Relaxed structures from a DFT study of interstitial Al at the Si core of the 90° Shockley partial in SiC (F-43m)

They can include metastable forms and reference structures, such as a clean host or a free molecule. Learned potentials proposed many of the starting structures, and made any amorphous part.

The defect in the dipole's cell (AlC288Si288, charge +1), relaxed in r2SCAN:
577
Lattice="15.0888 -15.1411 0.0158 16.9147 15.1411 -0.0209 0 0 12.3218" pbc="T T T"
Si 17.432 -12.279 0.016
C 12.05 -10.413 0.016
C 17.384 -10.394 0.013
Si 13.83 -9.776 0.014
Si 19.134 -9.738 0.014
C 8.443 -7.875 0.023
C 13.822 -7.881 0.011
C 19.133 -7.869 0.011
Si 15.605 -7.252 0.009
Si 20.902 -7.258 0.013
Si 10.239 -7.233 0.015
C 15.646 -5.362 0.004
C 20.928 -5.387 0.011
C 10.27 -5.314 0.014
Si 22.699 -4.789 0.025
Si 6.59 -4.7 0.011
Si 12.091 -4.711 0.005
Si 17.433 -4.733 0.003
C 22.753 -2.905 0.023
C 27.839 -2.921 0.008
C 6.503 -2.821 0.001
Si 2.855 -2.199 0.011
C 2.554 -0.312 0.003
C 5.835 2.246 0.015
C 27.262 2.158 0.007
Si 29.035 2.83 -0.003
Si 7.512 2.95 0.007
C 18.158 4.734 -0.001
C 23.551 4.685 0.03
C 7.578 4.778 -0.002
C 12.874 4.765 0.002
Si 25.351 5.335 0.008
Si 9.349 5.375 0
Si 14.638 5.38 0
Si 19.954 5.355 0.005
C 9.338 7.227 0.004
C 14.636 7.254 0.005
C 19.966 7.252 0.003
Si 11.103 7.846 0.021
Si 16.401 7.887 0
Si 21.754 7.886 0.01
C 11.078 9.707 0.048
C 16.357 9.772 -0.004
C 21.723 9.785 0.001
Si 12.823 10.351 0.006
Si 18.12 10.406 -0.006
C 18.016 12.294 -0.015
Si 14.463 12.905 -0.017
Si 8.299 -2.127 0.095
Si 5.975 0.331 0.083
Si 23.546 2.758 0.065
Si 24.522 -2.326 0.17
C 25.055 -0.503 0.605
C 7.637 -0.437 0.572
C 26.585 -0.496 1.317
C 13.041 -12.936 1.55
C 20.017 -10.363 1.546
C 16.488 -7.883 1.55
C 12.969 -5.352 1.548
C 18.292 -5.369 1.544
Si 20.067 -4.753 1.548
Si 9.37 -4.666 1.549
Si 14.776 -4.731 1.544
C 20.153 -2.871 1.537
C 14.89 -2.839 1.537
C 9.422 -2.743 1.541
Si 11.325 -2.165 1.526
Si 16.708 -2.204 1.532
C 22.176 -0.383 1.487
C 11.708 -0.295 1.536
C 16.962 -0.319 1.511
Si 3.35 0.34 1.55
Si 13.503 0.332 1.536
Si 18.78 0.311 1.49
Si 30.159 0.311 1.512
C 3.221 2.235 1.54
C 8.437 2.234 1.529
C 13.652 2.22 1.535
C 18.971 2.2 1.524
Si 20.803 2.806 1.532
Si 4.939 2.914 1.54
Si 10.211 2.897 1.549
Si 15.437 2.85 1.534
C 15.499 4.736 1.54
C 20.85 4.711 1.543
C 26.242 4.669 1.543
C 10.212 4.756 1.544
Si 6.685 5.395 1.543
Si 11.989 5.368 1.545
Si 17.28 5.368 1.539
C 17.289 7.257 1.541
Si 13.746 7.868 1.547
Si 19.069 7.889 1.541
C 13.708 9.744 1.549
C 19.032 9.782 1.538
Si 15.457 10.392 1.537
Si 20.809 10.425 1.538
C 15.361 12.277 1.525
Si 17.097 12.928 1.524
C 16.871 14.822 1.518
Si 14.799 -12.295 1.554
C 14.731 -10.405 1.554
Si 11.128 -9.802 1.558
Si 16.496 -9.768 1.554
C 11.129 -7.883 1.556
C 21.775 -7.893 1.552
Si 12.929 -7.253 1.552
Si 23.545 -7.297 1.555
Si 7.544 -7.229 1.565
Si 18.257 -7.248 1.55
C 23.541 -5.452 1.56
C 7.548 -5.295 1.554
Si 25.29 -4.841 1.625
C 3.799 -2.825 1.56
Si 21.927 -2.273 1.552
Si 26.962 -2.332 1.555
Si 5.574 -2.132 1.556
C 5.085 -0.263 1.574
Si 26.265 2.729 1.554
Si 22.657 5.33 1.569
C 11.983 7.231 1.557
C 22.667 7.254 1.553
C 25.261 -2.999 1.714
C 24.385 2.108 1.656
Si 23.923 0.232 1.868
Si 7.99 0.431 2.137
C 29.266 -0.337 3.012
Si 21.349 0.269 3.016
Si 27.393 0.264 2.964
C 15.695 -12.925 3.096
Si 17.439 -12.279 3.1
C 12.046 -10.422 3.094
C 17.385 -10.398 3.097
Si 13.828 -9.781 3.093
Si 19.136 -9.753 3.097
C 8.442 -7.883 3.102
C 13.822 -7.887 3.09
C 19.128 -7.885 3.091
Si 15.605 -7.255 3.089
Si 20.891 -7.273 3.091
Si 10.238 -7.236 3.099
C 15.648 -5.366 3.084
C 20.904 -5.419 3.088
C 10.262 -5.311 3.099
Si 22.669 -4.847 3.093
Si 12.086 -4.711 3.089
Si 17.433 -4.734 3.083
Si 6.648 -4.637 3.095
C 22.677 -3.022 3.088
C 27.842 -2.906 3.103
C 12.179 -2.812 3.082
C 17.542 -2.848 3.074
C 6.642 -2.658 3.094
Si 2.848 -2.198 3.09
Si 14.041 -2.194 3.077
Si 19.332 -2.223 3.074
Si 8.609 -2.136 3.128
C 2.572 -0.306 3.103
C 14.331 -0.311 3.068
C 19.558 -0.336 3.05
Si 0.786 0.323 3.083
Si 10.917 0.345 3.075
Si 16.132 0.323 3.061
Si 5.906 0.513 3.051
C 11.027 2.234 3.083
C 16.298 2.213 3.069
C 21.664 2.157 3.095
C 27.237 2.163 3.067
C 5.795 2.371 3.09
Si 18.099 2.843 3.068
Si 29.023 2.819 3.064
Si 7.559 2.936 3.095
Si 12.809 2.856 3.078
C 12.85 4.734 3.084
C 18.165 4.736 3.076
C 23.547 4.682 3.13
C 7.581 4.785 3.081
Si 25.352 5.328 3.091
Si 9.344 5.397 3.079
Si 14.626 5.364 3.08
Si 19.962 5.36 3.082
C 9.336 7.246 3.084
C 14.628 7.243 3.085
C 19.978 7.266 3.081
Si 11.107 7.845 3.103
Si 16.396 7.882 3.08
Si 21.771 7.906 3.088
C 11.088 9.695 3.129
C 16.354 9.768 3.077
C 21.759 9.832 3.079
Si 12.824 10.356 3.095
Si 18.117 10.405 3.074
C 18.012 12.293 3.067
Si 14.457 12.915 3.057
Si 23.535 2.758 3.186
Si 24.358 -2.349 3.266
C 9.165 -0.309 3.277
C 23.847 -0.515 3.729
C 22.311 -0.504 4.402
C 26.73 -0.381 4.55
C 13.026 -12.938 4.627
Si 14.792 -12.298 4.633
C 14.727 -10.408 4.635
C 20.022 -10.355 4.647
Si 11.147 -9.784 4.637
Si 16.493 -9.77 4.635
C 11.142 -7.879 4.634
C 16.485 -7.885 4.632
C 21.776 -7.878 4.632
Si 12.935 -7.252 4.631
Si 18.254 -7.251 4.63
Si 23.546 -7.283 4.642
Si 7.544 -7.234 4.642
C 12.976 -5.355 4.624
C 18.288 -5.375 4.625
C 23.544 -5.431 4.646
C 7.549 -5.299 4.639
Si 20.061 -4.767 4.626
Si 14.779 -4.731 4.623
C 20.14 -2.895 4.618
C 3.81 -2.816 4.624
C 14.895 -2.841 4.614
Si 21.91 -2.33 4.61
Si 26.956 -2.273 4.633
Si 11.345 -2.162 4.645
Si 16.709 -2.204 4.614
Si 5.587 -2.144 4.616
C 5.247 -0.258 4.616
C 11.738 -0.29 4.613
C 16.955 -0.318 4.605
Si 3.428 0.345 4.622
Si 13.518 0.33 4.614
Si 18.757 0.315 4.595
Si 30.133 0.309 4.574
C 3.244 2.235 4.626
C 13.661 2.221 4.614
C 18.958 2.206 4.612
C 8.457 2.317 4.632
Si 20.783 2.82 4.619
Si 26.335 2.807 4.64
Si 4.958 2.923 4.64
Si 10.217 2.948 4.613
Si 15.443 2.851 4.61
C 15.502 4.737 4.618
C 20.843 4.721 4.627
C 26.278 4.711 4.626
C 10.223 4.792 4.614
Si 6.689 5.409 4.62
Si 11.996 5.382 4.626
Si 17.283 5.368 4.617
C 11.989 7.241 4.639
C 17.292 7.258 4.619
C 22.665 7.261 4.633
Si 13.751 7.871 4.627
Si 19.072 7.89 4.62
C 13.714 9.742 4.628
C 19.036 9.786 4.614
Si 15.458 10.396 4.616
Si 20.814 10.428 4.615
C 15.36 12.284 4.603
Si 17.097 12.931 4.603
C 16.859 14.822 4.588
Si 25.3 -4.827 4.684
Si 9.373 -4.683 4.659
C 25.276 -2.977 4.74
C 9.419 -2.759 4.698
C 24.556 2.141 4.741
Si 22.65 5.341 4.651
Si 8.782 0.502 4.894
Si 24.986 0.258 4.954
Si 21.523 0.259 6.045
Si 19.345 -2.221 6.15
C 14.341 -0.317 6.142
C 19.648 -0.339 6.095
C 29.35 -0.34 6.13
Si 16.127 0.323 6.142
Si 27.559 0.263 6.085
Si 10.943 0.512 6.112
C 21.696 2.158 6.136
C 11.091 2.359 6.149
Si 7.578 2.965 6.146
C 18.025 12.301 6.145
Si 14.464 12.908 6.145
C 15.698 -12.925 6.172
Si 17.442 -12.281 6.176
C 12.05 -10.414 6.179
C 17.388 -10.395 6.175
Si 13.83 -9.778 6.177
Si 19.137 -9.734 6.176
C 8.443 -7.882 6.183
C 13.822 -7.883 6.174
C 19.134 -7.866 6.173
Si 10.244 -7.25 6.178
Si 15.606 -7.253 6.172
Si 20.903 -7.253 6.173
C 15.648 -5.364 6.166
C 20.928 -5.383 6.172
C 10.281 -5.345 6.176
Si 22.7 -4.787 6.185
Si 6.596 -4.702 6.176
Si 12.098 -4.725 6.167
Si 17.435 -4.733 6.165
C 22.753 -2.903 6.184
C 27.841 -2.917 6.169
C 6.516 -2.806 6.17
C 12.214 -2.833 6.159
C 17.546 -2.845 6.155
Si 2.868 -2.197 6.168
Si 8.32 -2.181 6.179
Si 14.054 -2.2 6.155
C 2.615 -0.307 6.164
C 7.755 -0.314 6.17
Si 0.798 0.323 6.151
Si 6.023 0.38 6.165
C 16.295 2.213 6.152
C 27.262 2.158 6.169
C 5.871 2.271 6.163
Si 18.094 2.845 6.151
Si 23.546 2.757 6.226
Si 29.035 2.83 6.159
Si 12.849 2.905 6.154
C 18.16 4.736 6.16
C 23.55 4.683 6.191
C 7.576 4.805 6.156
C 12.875 4.769 6.163
Si 25.351 5.331 6.169
Si 9.347 5.4 6.158
Si 14.64 5.382 6.16
Si 19.955 5.357 6.165
C 9.34 7.247 6.164
C 14.639 7.257 6.166
C 19.967 7.255 6.164
Si 11.106 7.856 6.182
Si 16.403 7.89 6.161
Si 21.755 7.888 6.17
C 11.08 9.715 6.209
C 16.361 9.776 6.157
C 21.727 9.791 6.16
Si 12.826 10.356 6.167
Si 18.125 10.411 6.155
Si 24.522 -2.325 6.331
C 25.053 -0.502 6.766
C 26.584 -0.495 7.478
Si 8.68 0.539 7.478
C 22.176 -0.383 7.649
C 11.726 -0.282 7.636
C 13.045 -12.935 7.711
Si 14.804 -12.295 7.714
C 14.733 -10.405 7.716
C 20.023 -10.361 7.706
Si 11.128 -9.803 7.722
Si 16.498 -9.769 7.716
C 11.13 -7.886 7.723
C 16.489 -7.883 7.712
C 21.775 -7.883 7.714
Si 12.93 -7.256 7.715
Si 23.545 -7.291 7.717
Si 7.544 -7.234 7.725
Si 18.258 -7.248 7.713
C 12.971 -5.356 7.712
C 18.293 -5.368 7.707
C 23.541 -5.447 7.723
C 7.549 -5.301 7.713
Si 20.068 -4.753 7.71
Si 9.371 -4.682 7.692
Si 14.777 -4.732 7.706
C 20.153 -2.87 7.7
C 3.811 -2.818 7.718
C 9.415 -2.768 7.654
C 14.894 -2.841 7.699
Si 21.927 -2.273 7.715
Si 26.962 -2.33 7.716
Si 11.337 -2.159 7.667
Si 16.711 -2.204 7.693
Si 5.586 -2.148 7.72
C 5.245 -0.261 7.722
C 16.971 -0.319 7.671
Si 3.431 0.342 7.708
Si 13.515 0.333 7.664
Si 18.784 0.311 7.652
Si 30.167 0.312 7.671
C 3.245 2.232 7.697
C 13.661 2.223 7.69
C 18.973 2.2 7.685
C 8.464 2.361 7.668
Si 26.265 2.729 7.715
Si 20.804 2.806 7.693
Si 4.961 2.916 7.686
Si 15.443 2.852 7.693
Si 10.227 2.955 7.684
C 15.502 4.738 7.7
C 20.851 4.711 7.704
C 26.242 4.668 7.705
C 10.226 4.798 7.703
Si 22.656 5.33 7.73
Si 6.688 5.407 7.693
Si 11.999 5.387 7.704
Si 17.283 5.37 7.7
C 11.991 7.245 7.717
C 17.292 7.26 7.702
C 22.667 7.254 7.713
Si 13.751 7.876 7.707
Si 19.072 7.892 7.702
C 13.712 9.75 7.71
C 19.037 9.787 7.698
Si 15.461 10.397 7.698
Si 20.815 10.428 7.699
C 15.367 12.282 7.685
Si 17.104 12.931 7.684
C 16.888 14.823 7.674
Si 25.291 -4.838 7.787
C 24.384 2.108 7.818
C 25.261 -2.997 7.876
Si 23.922 0.232 8.03
C 9.251 -0.318 8.959
Si 27.394 0.264 9.123
C 15.648 -5.365 9.247
Si 12.084 -4.703 9.246
Si 17.433 -4.734 9.246
C 12.173 -2.804 9.235
C 17.541 -2.847 9.238
C 6.644 -2.657 9.242
Si 14.039 -2.19 9.233
Si 19.332 -2.223 9.237
Si 8.614 -2.118 9.231
C 2.612 -0.305 9.249
C 14.332 -0.307 9.212
C 19.557 -0.336 9.214
C 29.268 -0.337 9.168
Si 0.806 0.323 9.235
Si 16.133 0.325 9.215
Si 21.348 0.269 9.179
Si 10.957 0.359 9.192
C 11.035 2.244 9.217
C 16.3 2.214 9.229
C 27.238 2.164 9.227
C 5.801 2.356 9.243
Si 18.1 2.843 9.229
Si 29.024 2.82 9.225
Si 7.556 2.947 9.207
Si 12.818 2.862 9.23
C 12.854 4.738 9.242
C 18.166 4.737 9.237
C 7.577 4.793 9.237
Si 9.343 5.4 9.239
Si 14.629 5.367 9.241
Si 19.962 5.361 9.243
C 9.337 7.248 9.247
C 14.63 7.246 9.245
C 19.979 7.267 9.242
Si 16.398 7.884 9.242
Si 21.773 7.907 9.249
C 16.357 9.771 9.238
C 21.761 9.834 9.24
Si 18.12 10.407 9.236
C 18.018 12.297 9.227
Si 14.458 12.916 9.216
C 15.703 -12.926 9.254
Si 17.448 -12.284 9.258
C 12.047 -10.421 9.257
C 17.388 -10.401 9.256
Si 13.828 -9.781 9.254
Si 19.139 -9.757 9.256
C 8.442 -7.881 9.263
C 13.822 -7.886 9.254
C 19.129 -7.888 9.254
Si 15.605 -7.254 9.251
Si 20.892 -7.274 9.254
Si 10.235 -7.228 9.261
C 20.904 -5.419 9.252
C 10.257 -5.294 9.259
Si 22.67 -4.847 9.256
Si 6.652 -4.638 9.254
C 22.677 -3.022 9.251
C 27.843 -2.905 9.263
Si 2.858 -2.199 9.252
Si 5.915 0.497 9.283
C 21.664 2.157 9.256
Si 23.535 2.758 9.347
C 23.547 4.684 9.291
Si 25.352 5.33 9.252
Si 11.108 7.847 9.263
C 11.088 9.696 9.291
Si 12.824 10.357 9.255
Si 24.357 -2.349 9.428
C 23.847 -0.516 9.892
Si 8.022 0.435 10.007
C 22.311 -0.504 10.565
C 26.731 -0.382 10.709
C 11.745 -0.289 10.737
Si 30.133 0.308 10.728
C 16.858 14.822 10.735
C 13.027 -12.938 10.785
Si 14.793 -12.298 10.791
C 14.727 -10.408 10.794
C 20.023 -10.367 10.809
Si 11.146 -9.778 10.798
Si 16.494 -9.771 10.794
C 11.139 -7.869 10.797
C 16.486 -7.886 10.792
C 21.777 -7.887 10.798
Si 18.254 -7.253 10.791
Si 23.546 -7.288 10.805
Si 7.546 -7.227 10.803
Si 12.934 -7.245 10.792
C 18.288 -5.376 10.787
C 23.543 -5.436 10.809
C 7.551 -5.29 10.798
C 12.971 -5.346 10.785
Si 20.061 -4.768 10.788
Si 25.299 -4.829 10.846
Si 14.776 -4.727 10.784
Si 9.363 -4.638 10.816
C 20.14 -2.896 10.781
C 3.806 -2.823 10.786
C 14.888 -2.836 10.775
Si 21.91 -2.33 10.772
Si 26.956 -2.274 10.793
Si 5.584 -2.152 10.785
Si 16.704 -2.202 10.775
Si 11.329 -2.145 10.795
C 5.196 -0.274 10.827
C 16.944 -0.316 10.768
Si 3.405 0.334 10.812
Si 13.522 0.333 10.755
Si 18.752 0.316 10.757
C 3.237 2.228 10.79
C 13.66 2.223 10.77
C 18.957 2.206 10.774
C 8.429 2.264 10.761
Si 20.782 2.821 10.78
Si 26.336 2.808 10.8
Si 4.951 2.909 10.798
Si 10.225 2.914 10.751
Si 15.443 2.852 10.77
C 15.502 4.738 10.779
C 20.844 4.722 10.788
C 26.278 4.714 10.787
C 10.213 4.764 10.774
Si 22.65 5.343 10.812
Si 6.687 5.4 10.777
Si 11.993 5.372 10.786
Si 17.283 5.368 10.778
C 11.985 7.232 10.799
C 17.291 7.257 10.781
C 22.666 7.264 10.795
Si 13.748 7.866 10.788
Si 19.071 7.888 10.782
C 13.711 9.738 10.789
C 19.034 9.783 10.776
Si 15.457 10.394 10.777
Si 20.812 10.425 10.78
C 15.359 12.282 10.763
Si 17.096 12.929 10.762
C 25.276 -2.979 10.901
C 9.402 -2.672 10.851
C 24.557 2.142 10.902
Si 24.987 0.258 11.115
Al 8.846 0.771 12.149
Si 21.521 0.26 12.206
Si 27.56 0.263 12.244
C 15.689 -12.926 12.331
C 12.199 -2.817 12.32
C 17.544 -2.845 12.316
Si 14.043 -2.196 12.317
Si 19.343 -2.221 12.311
C 14.313 -0.311 12.311
C 19.644 -0.339 12.256
C 29.351 -0.341 12.287
Si 0.769 0.319 12.309
Si 16.113 0.325 12.306
Si 11.06 0.454 12.289
C 16.289 2.213 12.314
C 21.695 2.158 12.297
C 11.091 2.34 12.31
Si 18.091 2.844 12.313
Si 12.846 2.905 12.315
